Simulation summary

compound & symmetry & case & functional & electronic density of states near the Fermi level (within about 0.4 eV) [states/eV per atom] \\
\hline
hexagonal Mg$_{3}$RhPd$_{2}$Ga$_{3}$ & P$\bar{6}$2m & neutral Rh$_{\mathrm{Ga}}$, supercell size: 27 atoms & revTPSS & 0.436 \\